Crystal, Space group, Case, Functional, Remark, Result
gas-phase reaction Zn(nPr)2 → Zn(nPr) + nPr, -, -, a collision-limit estimate on r2SCAN-D4//PBE0-D3(BJ), not checked against measurements, log10 of the upper limit to the high-pressure-limit rate constant (s⁻¹) at 200 °C -8.0; log10 of the upper limit to the high-pressure-limit rate constant (s⁻¹) at 300 °C -3.0; log10 of the upper limit to the high-pressure-limit rate constant (s⁻¹) at 400 °C 0.5
bare (010) surface of α-MoO3, -, "ligand transfer O* + MoF6 → O-MoF5* + F*, which hands F to a top Mo atom (originally bonded to 6 O), 1.29 nm² cell", transition-state theory on r2SCAN+rVV10, not checked against measurements; a higher saddle may lie on the way; a lower path may exist; the slab may be too thin, "log10 of the pseudo-first-order rate constant in s⁻¹ per free site, from the gas at 1 Torr and 150 °C -7.2; log10 of the pseudo-first-order rate constant in s⁻¹ per free site, from the gas at 1 Torr and 250 °C -5.7; log10 of the pseudo-first-order rate constant in s⁻¹ per free site, from the gas at 1 Torr and 350 °C -4.6; base-10 logarithm of the forward rate constant in s⁻¹ at 150 °C, with the adsorbed state as the initial state -0.4; base-10 logarithm of the forward rate constant in s⁻¹ at 250 °C, with the adsorbed state as the initial state 1.8; base-10 logarithm of the forward rate constant in s⁻¹ at 350 °C, with the adsorbed state as the initial state 3.4"
Ni_4 supported on bare W2N(001) with the tetragonal β-Mo2N structure, -, unreacted with the surface, r2SCAN+rVV10, "this method missed its lab check; rests on an intact structure that is metastable against reacting with the surface; the slab's magnetism may be an artefact; the surface is metastable, as it has a lower form", energy of the heaped or upright form less the flat-lying form 1.69 eV
baddeleyite-type HfO2, -, "tantalum on the hafnium site, charge -1, spin 1, about C1 symmetry, nucleus: Hf with 7 O at 2.06 to 2.24 Å, 4.04 Å from the atom with the most spin", HSE06, hardly checked against measurements for such a metal; the isotropic part lacks core polarization, ¹⁷⁷Hf principal hyperfine coupling constant (smallest in magnitude) 3.36 MHz; hafnium-177 hyperfine interaction tensor eigenvalue with the middle absolute value 3.49 MHz; largest-magnitude principal value of the ¹⁷⁷Hf hyperfine tensor 4.38 MHz
gaseous SnCl(OH), -, name: chloro(hydroxo)tin, ωB97M-V without VV10//ωB97X-D3(BJ), not checked against measurements, mean electronic polarisability at zero frequency 8.82 Å^3
(2×2)-O_hcp/Ru(0001) at θ_O = 0.25, -, "C atom (bonded to O and Ru, and to 3 Ru of the surface; one of 3 alike) of intact adsorbed tricarbonyl(1,3-cyclohexadiene)ruthenium, coverage 0.99 per nm²", r2SCAN on r2SCAN+rVV10 geometries, -, Bader charge on C in the ground state 0.49 e; q_Bader(C) with the core hole (hole charge included) -0.21 e; increase in the adsorbate's Bader electron population with the core hole (an overestimate of the charge transfer) 1.08; max–min spread in initial-state C 1s chemical shifts among like atoms 0.09 eV
zinc–arsenic neutral-atom pair in isolation, -, "lowest electronic state found, relative to the separate atoms", scalar-relativistic CCSD(T), not checked against measurements, interaction energy ΔE_int at 1.8 Å 2.481 eV; interaction energy ΔE_int at 2 Å 0.837 eV; interaction energy ΔE_int at 2.2 Å 0.275 eV; interaction energy ΔE_int at 2.4 Å -0.029 eV
bare C54-TiSi2(001), -, "Hf atom (bonded to 3 N and 2 C, and to 2 Si of the surface) of intact adsorbed HfCp(NMe2)3, coverage 0.64 per nm²", RPBE ΔSCF on r2SCAN+rVV10 geometries, "not checked against measurements; the thin slab distorts; the surface is metastable, as it has a lower form; partly dissociated, with a bond stretched by over 18%; less sure for a transition metal in a compound", "core-level Hf 4f7/2 binding-energy shift (relative to Hf bonded to 3 N and 5 C in gaseous HfCp(NMe2)3, after adding the adsorbate-free surface's work function) -1.12 eV"
the gas-phase dissociative electron attachment e⁻ + BHMeCl → BHCl + CH3⁻, -, -, PBE0-D3(BJ)//ωB97X-D3(BJ), not checked against measurements, thermodynamic threshold (T = 0 K) 4.49 eV
α-quartz SiO2(10-10) with 7.6 vicinal silanols per nm², -, "band of the bend of OH bonded to Si (mixed with the motion of the slab's own bonds; 10 modes per cell), 1.3 nm² cell", r2SCAN+rVV10, such values missed their lab check in r2SCAN+rVV10, ω_harm (lowest mode of the band) 1003 cm^-1; harmonic vibrational frequency of the band's highest mode 1055 cm^-1
potarite (PdHg), P4/mmm, -, RPBE + Boltzmann transport with electron-phonon scattering, the same calculation in r2SCAN missed its lab check, "a-axis phonon-limited resistivity at 295 K 6.69 μΩ·cm; phonon-limited electrical resistivity along c at 295 K 3.45 μΩ·cm; phonon-limited resistivity 3/Tr(σ) at 295 K 5.09 μΩ·cm; electron mean free path λ at 295 K, from the ρλ product and the phonon-limited resistivity 25.3 nm"
gas-phase dissociation SiH3Et → SiH2Et + H, -, -, PBE0-D3(BJ)//ωB97X-D3(BJ), not checked against measurements, D_0 3.73 eV
amorphous oxide with a metal composition of In:Ga:Zn = 2:1:2, -, "O atom (bonded to 2 In and 2 Ga; 2.88 Å from the defect) at an O vacancy holding one H (charge +1; as H on metal; the missing O was bonded to 1 In, 1 Ga and 2 Zn; nearest metals Zn at 2.0 Å, Zn at 2.0 Å, Ga at 2.2 Å, In at 2.9 Å and Zn at 3.1 Å)", r2SCAN, "not checked against measurements; a learned potential made the glass; includes a lasting rearrangement of the glass; without the cell's charged background, about 0.2 eV higher per unit of positive charge; with the core hole its sign may differ", initial-state ΔBE(O 1s) vs. the O mean in the defect-free film 0.15 eV; initial-state O 1s core-level binding energy shift relative to the same atom in the defect-free structure 0.06 eV
the aqueous reaction H2O + H14OSi9 (SMILES O[Si]12[SiH2][SiH]3[SiH2][SiH]([SiH2][SiH]1[SiH2]3)[SiH2]2) → H16O2Si9 (SMILES O[Si]1(O)[SiH2][SiH]2[SiH2][SiH2][SiH2][SiH]([SiH2]2)[SiH2]1), -, "undissociated molecules at 1 mol/L in pure water, no explicit solvent", PBE0-D3(BJ)/SMD//B3LYP-D4, checked against only a few measurements, change in Gibbs energy on reaction at 25 °C -55.6 kJ/mol
the gas-phase reaction AuF → Au + F, -, -, ωB97M(2)//PBE0-D3(BJ), not checked against measurements, DH_298 (bond dissociation enthalpy) 294.4 kJ/mol
gaseous AlO2⁻, -, "singlet, anion of: aluminium dioxide", ωB97X-D3(BJ), -, zero point energy (ZPE) 0.158 eV
Br⁻ formation from gas-phase CdBr by electron attachment with loss of atomic Cd, -, -, r2SCAN-D4//ωB97X-D3(BJ), not checked against measurements, thermodynamic threshold (T = 0 K) -1.61 eV
C6H6 on O/Mo(110) at an O precoverage of 11.4 atoms/nm², -, 1.75 nm² cell, RPBE//rev-vdW-DF2, the same calculation in rev-vdW-DF2 missed its lab check on clean surfaces; the layer has a lower arrangement that the search missed; the clean surface's cell may differ in width, "E_ads − E_ads(clean surface), positive if weaker 2.03 eV"
"Rh(111) surface reaction step Zn(C2H5)(s) + RhCl(CO)2(s) → Zn(C2H5)Cl(s) + Rh(CO)2(s), with (s) denoting an adsorbed surface species", -, -, harmonic transition-state theory on RPBE//rev-vdW-DF2, no saddle was found on the path; a reactant or product has no intact minimum, log10 of the forward rate constant in site⁻¹ s⁻¹ at 200 °C and unit coverages 9.4; log10 of the forward rate constant in site⁻¹ s⁻¹ at 300 °C and unit coverages 10.1; log10 of the forward rate constant in site⁻¹ s⁻¹ at 400 °C and unit coverages 10.6
β-Si3N4(0001) with 6.0 NH2 and 6.0 NH per nm², -, "O atom (in O2; bonded to O) of reacted O3 (split into O2 (on Si) and H2NO (with NH2 from the slab, with no bond to the surface)), coverage 0.67 per nm²", r2SCAN ΔSCF on r2SCAN+rVV10 geometries, "not checked against measurements; other products may be lower; less sure, as electrons probably drifted into a level that the hole pulls down", core-level O 1s binding-energy shift (relative to O bonded to 2 O in gaseous O3) -11.42 eV; final-state (screening) part of the O 1s shift (relative to O bonded to 2 O in gaseous O3) -3.55 eV
gas-phase reaction Si(NMe2)(OMe)3 → SiH(OMe)3 + MeN=CH2, -, -, PBE0-D3(BJ), not checked against measurements; a structure keeps a stray imaginary mode, Δ‡H at 298 K (one step) 319.9 kJ/mol; single-step entropy of the transition state relative to the reactants at 298 K and 1 bar -16 J/(mol K)
pseudomorphic Mo on Au(110), -, -, RPBE, the same calculation in r2SCAN+rVV10 missed its lab check on wetting, ΔE_f (ML 3) per atom vs. unstrained bulk metal -0.24 eV
amorphous InGaZnO4 with a low mass density of 4.75 g cm⁻³, -, "O atom (bonded to 1 In, 1 Ga and 1 Zn at 1.78 to 2.13 Å), defect-free, quenched sample 6", r2SCAN, such values missed their lab check; a learned potential made the glass, ¹⁷O C_Q 5.27 MHz; EFG asymmetry parameter η 0.54
monoclinic (P21/c) ZrO2 with In on 3.12% of the cation sites and Ta on 3.12% of the cation sites, -, "stress-free, one quasi-random Zr30InTaO64 cell", r2SCAN+rVV10, not checked against measurements, smallest of the three pseudocubic lattice parameters 5.123 Å; intermediate pseudocubic lattice constant 5.228 Å; longest cell edge in the pseudocubic setting 5.286 Å